{"formula": "reactant complex of the gas-phase abstraction Ru(cymene)(tmm) + OH → Ru(cyclo[C(CH(CH2)(CH3))CHCHC(CH3)CHCH])(tmm) + H2O", "case": "doublet; cymene: p-cymene, tmm: trimethylenemethane", "xc": "PW6B95-D3(BJ)//ωB97X-D3(BJ)", "remark": "not checked against measurements", "enthalpy relative to the separated reactants at 298 K [kJ/mol]": -123.9}
{"formula": "reactant complex of the gas-phase abstraction Ir(EtCp)(chd) + OH → Ir(cyclo[C(CH2CH2)CHCHCHCH])(chd) + H2O", "case": "doublet; chd: 1,3-cyclohexadiene", "xc": "PBE0-D3(BJ)//ωB97X-D3(BJ)", "remark": "not checked against measurements", "enthalpy relative to the separated reactants at 298 K [kJ/mol]": -61.0}
{"formula": "the reactant complex of the gas-phase abstraction Ni(dmap)2 + OH → Ni(CH3N(CH3)CH2CH(CH2)O)(dmap) + H2O", "case": "doublet; dmap: 1-dimethylamino-2-propoxide", "xc": "r2SCAN-D4//ωB97X-D3(BJ)", "remark": "not checked against measurements", "enthalpy relative to the separated reactants at 298 K [kJ/mol]": -186.3}
{"formula": "reactant complex of the gas-phase reaction Mo(MeCp)(CO)2(NO) + Si(OH)(NH2)3 → Mo(OSi(NH2)3)(CO)2(NO) + MeCpH", "case": "singlet; second reactant: a molecular model of a silanol on nitride; surface modeled: silicon nitride; MeCpH: 1-methylcyclopentadiene", "xc": "PW6B95-D3(BJ)//ωB97X-D3(BJ)", "remark": "not checked against measurements", "enthalpy relative to the separated reactants at 298 K [kJ/mol]": -27.9}
{"formula": "reactant complex of the gas-phase oxidative addition RhCp + CH4 → RhH(CH3)Cp", "case": "on the triplet surface", "xc": "ωB97M-V//ωB97X-D3(BJ)", "remark": "not checked against measurements", "enthalpy relative to the separated reactants at 298 K [kJ/mol]": -37.5}
{"formula": "product complex of the gas-phase reaction WF6 + Si(OH)(NH2)3 → W(OSi(NH2)3)F5 + HF", "case": "singlet; second reactant: a molecular model of a silanol on nitride; surface modeled: silicon nitride", "xc": "r2SCAN-D4//ωB97X-D3(BJ)", "remark": "not checked against measurements", "enthalpy relative to the separated reactants at 298 K [kJ/mol]": -68.2}
{"formula": "product complex (PC) for the silylation Nb(CH3O)5(g) + SiH4(g) → Nb(CH3O)4(SiH3)(g) + CH3OH(g)", "case": "spin-zero state", "xc": "PBE0-D3(BJ)//ωB97X-D3(BJ)", "remark": "not checked against measurements", "enthalpy relative to the separated reactants at 298 K [kJ/mol]": 61.4}
{"formula": "reactant complex of the gas-phase oxidative addition Ru(cymene) + H2O → RuH(cymene)(OH)", "case": "triplet; cymene: p-cymene", "xc": "ωB97M-V//ωB97X-D3(BJ) (ωB97X-V for some structures)", "remark": "not checked against measurements", "enthalpy relative to the separated reactants at 298 K [kJ/mol]": -48.3}
{"formula": "pre-reactive complex for the oxidative addition reaction Ru(CO)4 + SiH2Cl2 → RuH(SiHCl2)(CO)4 in the gas phase", "case": "spin-zero state", "xc": "r2SCAN-D4//ωB97X-D3(BJ)", "remark": "not checked against measurements", "enthalpy relative to the separated reactants at 298 K [kJ/mol]": -28.2}
{"formula": "intermediate in the gas-phase formation of MoH(O)F3 and AlH2F from MoOF4 and AlH3 via ligand exchange", "case": "spin multiplicity 1, containing both the breaking and the forming bonds", "xc": "ωB97M-V//ωB97X-D3(BJ) (ωB97X-V for some structures)", "remark": "not checked against measurements", "enthalpy relative to the separated reactants at 298 K [kJ/mol]": -133.5}
{"formula": "the reactant complex of the gas-phase oxygen transfer CuCl + N2O → CuOCl + N2", "case": "singlet", "xc": "PBE0-D3(BJ)//ωB97X-D3(BJ)", "remark": "not checked against measurements", "enthalpy relative to the separated reactants at 298 K [kJ/mol]": -99.5}
{"formula": "pre-reaction complex of the gas-phase silylation AlH(CH3)2 + SiH2Cl2 → Al(SiHCl2)(CH3)2 + H2", "case": "spin-zero state", "xc": "PBE0-D3(BJ)//ωB97X-D3(BJ)", "remark": "not checked against measurements", "enthalpy relative to the separated reactants at 298 K [kJ/mol]": -36.2}
{"formula": "encounter complex in the gas-phase formation of Mo(OSiH3)(OH)F4 from MoOF4 and SiH3OH", "case": "singlet; second reactant: a molecular model of a lone silanol, in its smallest model; surface modeled: silica", "xc": "PBE0-D3(BJ)//ωB97X-D3(BJ)", "remark": "not checked against measurements", "enthalpy relative to the separated reactants at 298 K [kJ/mol]": -57.9}
{"formula": "reactant complex of the gas-phase protolysis Pt(acac)2 + HCl → Pt(acac)Cl + Hacac", "case": "singlet; Hacac: acetylacetone (enol), acac: acetylacetonate", "xc": "ωB97M-V//ωB97X-D3(BJ)", "remark": "not checked against measurements", "enthalpy relative to the separated reactants at 298 K [kJ/mol]": -28.8}
{"formula": "the product complex of the gas-phase reaction HfI4 + Si(NH2)3 → HfI3 + SiI(NH2)3", "case": "doublet; second reactant: a molecular model of a K centre, which is a threefold Si with an unpaired electron; surface modeled: silicon nitride", "xc": "ωB97M-V//ωB97X-D3(BJ)", "remark": "not checked against measurements; strong spin-orbit coupling is left out", "enthalpy relative to the separated reactants at 298 K [kJ/mol]": -163.0}
{"formula": "the reactant complex of the gas-phase reaction HfI4 + Si(OCH3)(OSiH3)3 → Hf(OSi(OSiH3)3)I3 + CH3I", "case": "singlet; second reactant: a molecular model of a methoxy group; surface modeled: silica", "xc": "PBE0-D3(BJ)//ωB97X-D3(BJ)", "remark": "not checked against measurements", "enthalpy relative to the separated reactants at 298 K [kJ/mol]": -91.4}
{"formula": "pre-reaction complex of the gas-phase silylation RhCl(CO)2 + Si2Cl6 → Rh(SiCl3)(CO)2 + SiCl4", "case": "spin-zero state", "xc": "r2SCAN-D4//ωB97X-D3(BJ)", "remark": "not checked against measurements", "enthalpy relative to the separated reactants at 298 K [kJ/mol]": -58.2}
{"formula": "gas-phase MoOF4···Si(O)(OSiH3)2 prereaction complex leading to MoO(OSiF(OSiH3)2)F3", "case": "singlet; second reactant: a molecular model of a silanone, which is an Si=O; surface modeled: silica", "xc": "ωB97M-V//ωB97X-D3(BJ) (ωB97X-V for some structures)", "remark": "not checked against measurements", "enthalpy relative to the separated reactants at 298 K [kJ/mol]": -87.1}
{"formula": "product complex of the gas-phase protolysis Nb((CH3)3CN)(N(CH3)2)3 + HCOOH → Nb((CH3)3CN)(N(CH3)2)2(HCOO) + HN(CH3)2", "case": "spin-zero state", "xc": "PBE0-D3(BJ)//ωB97X-D3(BJ)", "remark": "not checked against measurements", "enthalpy relative to the separated reactants at 298 K [kJ/mol]": -145.0}
{"formula": "post-reaction complex in the gas-phase reaction of HfI4 with SiCl(OSiH3)3 to give HfClI3 and SiI(OSiH3)3", "case": "singlet; second reactant: a molecular model of a chloride; surface modeled: silica", "xc": "ωB97M-V//ωB97X-D3(BJ)", "remark": "not checked against measurements", "enthalpy relative to the separated reactants at 298 K [kJ/mol]": -36.1}
{"formula": "product complex of the gas-phase reaction Si(CH3)2(N(CH3)2)2 + Si(OH)(NH2)3 → Si(CH3)2(N(CH3)2)(OSi(NH2)3) + HN(CH3)2", "case": "singlet; second reactant: a molecular model of a silanol on nitride; surface modeled: silicon nitride", "xc": "r2SCAN-D4//ωB97X-D3(BJ)", "remark": "not checked against measurements", "enthalpy relative to the separated reactants at 298 K [kJ/mol]": -101.2}
{"formula": "reactant complex of the gas-phase reaction HfCp2Cl2 + Si(NH2)4 → Hf(NHSi(NH2)3)CpCl2 + CpH", "case": "singlet; second reactant: a molecular model of an amino group; surface modeled: silicon nitride", "xc": "r2SCAN-D4//ωB97X-D3(BJ)", "remark": "not checked against measurements", "enthalpy relative to the separated reactants at 298 K [kJ/mol]": -21.3}
{"formula": "pre-reactive complex for the protonolysis reaction WCl6 + N2H4 → W(NH2NH)Cl5 + HCl in the gas phase", "case": "spin-zero state", "xc": "ωB97M-V//ωB97X-D3(BJ)", "remark": "not checked against measurements", "enthalpy relative to the separated reactants at 298 K [kJ/mol]": -39.7}
{"formula": "reactant complex of the gas-phase abstraction Ru(PhEt)(chd) + H → Ru(cyclo[CH2CHCHCHCHCH])(PhEt) + H2", "case": "doublet; PhEt: ethylbenzene, chd: 1,3-cyclohexadiene", "xc": "PW6B95-D3(BJ)//ωB97X-D3(BJ)", "remark": "not checked against measurements", "enthalpy relative to the separated reactants at 298 K [kJ/mol]": -76.2}